Calculated properties

a stack of MoSe2, WSe2 and WSe2 (bottom to top) in AbA BaB AbA stacking, sites lettered from the bottom, anions in capitals, strained to a common lattice / rev-vdW-DF2 (remark: not checked against measurements) / distance between neighboring atomic planes at the interface of layers 1 and 2 from the bottom: 3.168 Å / distance between neighboring atomic planes at the interface of layers 2 and 3 from the bottom: 3.175 Å
GaAs(100)-(2×2), ending in As dimers with one H each, etch step *AsH + HF(g) → F (on 2 Ga) + *AsH-H (HF splitting its H-F bond), 1.28 nm² surface cell / transition-state theory on RPBE//r²SCAN+rVV10 (remark: not checked against measurements) / log10 of the pseudo-first-order rate constant in s⁻¹ per free site, from the gas at 1 Torr and 25 °C: -11.5 / log10 of the pseudo-first-order rate constant in s⁻¹ per free site, from the gas at 1 Torr and 250 °C: -5.4 / log10 of the pseudo-first-order rate constant in s⁻¹ per free site, from the gas at 1 Torr and 600 °C: -2.0
CH₃CC(O)CCHCHC(ads) → CH₂CC(O)CCHCHC(ads) + H(ads) on the Ir(111) surface / RPBE//rev-vdW-DF2 / activation barrier relative to the adsorbed reactant: 0.32 eV
B₂H₆ on free-standing monolayer MoS₂ with 1/16 of the top-layer S atoms removed, molecular adsorbate, areal density 0.72 nm⁻² / RPBE-D3//r²SCAN+rVV10 (remark: not checked against measurements) / energy of adsorption, negative when adsorption is favorable: -0.30 eV
bare GaN(112̄0), reaction H2O(g) → OH* + H* (dissociative adsorption; OH goes to the Ga atom and H to the N atom) at two bonded surface atoms (bare Ga and bare N), 1.14 nm² surface cell / ωB97M-V//r²SCAN+rVV10 (remark: not checked against measurements) / binding energy before reaction (negative if bound): -1.51 eV / reaction energy relative to the separated reactants: -1.69 eV
glassy InGaZnO₄, O atom (neighbours Ga at 1.86 Å (which has 4 O), Zn at 1.97 Å (4 O), In at 2.10 Å (4 O); 3.23 Å from the defect) at an O vacancy (charge +1; the missing O was bonded to 2 In and 1 Ga; nearest metals In at 2.1 Å, In at 2.2 Å, Ga at 3.0 Å, In at 3.2 Å and Ga at 3.5 Å) / LAK on r²SCAN geometries (remark: a learned potential made the glass; it may ionize in a larger cell; this form is never the stable one in HSE06) / site-projected s spin magnetisation (PAW sphere): 0.005 electrons / p-orbital spin population in the atom's PAW sphere: 0.051 electrons
zinc-blende CdS in F-43m, Sb on S's site / DFT-r2SCAN (remark: the spin is unsure) / number of unpaired electrons (q = +5): 0.0 / number of unpaired electrons (q = +3): 0.0 / number of unpaired electrons (q = 0): 1 / number of unpaired electrons (q = -1): 0.0
Ni(CO)₃⁺ → Ni(CO)₂⁺ + CO (gas phase) / ωB97M-V//ωB97X-D3(BJ) (remark: not checked against measurements; unsure, as CCSD(T) disagrees; the double hybrid and the other functionals disagree) / dissociation energy (T = 0 K): 0.93 eV
HfO₂(1̄11) (monoclinic, fluorinated surface, 18.3 F/nm²), reaction Hf* + 4 F* + 4 HCl(g) → Hf vacancy + HfCl4(g) + 4 HF(g) at a top Hf atom (originally bonded to already come out onto the surface, 6.3 Å from its site, and has 6 F), reconstructed surface, 1.31 nm² cell / HSE06-D3(BJ)//r²SCAN+rVV10 (remark: r2SCAN+rVV10 missed its lab check on which materials etch; the surface has many rebuilt forms, and lower ones may exist; the surface is metastable, as it has a lower form) / energy change of the overall reaction per etched atom: 3.14 eV
interstitial H near the interface of SiO2 on Si0.75Ge0.25(001) strained to Si, 8.3 Å into the Si0.75Ge0.25 from interface 1, bonded to 1 Ge + 1 Si at charge +1, bonded to 1 Si at charge -1 / DFT-HSE06 (remark: one site in one model; this method missed its lab check) / effective correlation energy U_eff at charge state 0: -0.41 eV
4H-SiC in P63mc, C on Si's site next to a vacancy of Si, 4H polytype, charge -3, spin 1/2, on the hexagonal site of Si and the quasi-cubic site of Si, about Cs symmetry, nucleus: C with 4 C at 1.57 to 1.69 Å, part of the defect, 1.57 Å from the atom with the most spin / r²SCAN on HSE06 geometries (remark: in a test radical the isotropic part was over 25% off the all-electron value) / carbon-13 contact hyperfine coupling: -28.6 MHz / dipolar ¹³C hyperfine coupling constant T (A∥ = a_iso + 2T): 0.77 MHz
the (22-47) twin boundary in WC-type TaN / DFT-PBEsol (remark: not checked against measurements; a lower structure may exist) / grain boundary energy: 3.190 J m⁻²
osbornite (titanium mononitride), migration of the Zn_Ti–V_Ti pair, path: the lowest for long-range travel / DFT-r2SCAN (remark: a rival form or path lies close; not checked against measurements) / ΔP_min, lowest principal value of the transition-state elastic dipole tensor less the orientational average of the ground-state one (P > 0 for expansion): 4.4 eV / middle principal value of the elastic dipole difference between the transition state and the orientational average of the ground state, positive for expansion: 10.1 eV / max. principal value of the migration dipole tensor, transition state minus orientational average of the ground state (> 0 for expansion): 23.0 eV
(0001) surface of β-Si₃N₄ terminated by NH₂ (6.0 nm⁻²) and NH (6.0 nm⁻²), etch step (*N)2(*NH)TiF + H2O(g) → (*N)2TiF(OH)···*NH2 (H2O adding across the Ti-N back bond (to *NH); Ti in place of the reacting Si atom), 1.50 nm² surface cell / RPBE//r²SCAN+rVV10 (remark: not checked against measurements) / binding energy of the reactant to the surface (negative if bound): -0.26 eV / reaction energy from separated reactants to product: 0.27 eV
amorphous SiO₂ with 4.1 OH/nm², reaction [C4H12NSi]* + Mo(CO)6 → [C4H12NSi]Mo(CO)5* + CO at a full inhibitor layer of bis(dimethylamino)dimethylsilane (bound by SiMe2(NMe2)2 + H* → SiC4H12N* + C2H7N; 2.1 per nm²), 1.45 nm² supercell / rev-vdW-DF2//r²SCAN+rVV10 (remark: not checked against measurements; one patch of a glass that a learned potential made; the slab has a lower form) / TS energy relative to separated reactants: 1.10 eV / E_a from the adsorbed state: 1.55 eV / ΔE_rxn (separated reactants → adsorbed products): 0.40 eV / reaction energy between isolated reactants and isolated products: 0.41 eV
hydroxyl-terminated α-Al₂O₃(0001) at a bridging OH coverage of 15.3 nm⁻², C atom (in C4H10Al; bonded to 2 H, C and Al; one of 2 alike) of the adsorbed product of the step O-H* + AlEt3 → O-AlEt2* + C2H6, at a coverage of 0.73/nm² / r²SCAN ΔSCF on r²SCAN+rVV10 geometries (remark: not checked against measurements; the product may have lower forms) / C 1s core-level shift vs. C bonded to 2 H, C and Al in gas-phase Al(C2H5)3: -1.76 eV / initial-state part of the C 1s shift (relative to C bonded to 2 H, C and Al in gaseous AlEt3): -0.98 eV / final-state (screening) part of the C 1s shift (relative to C bonded to 2 H, C and Al in gaseous AlEt3): -0.78 eV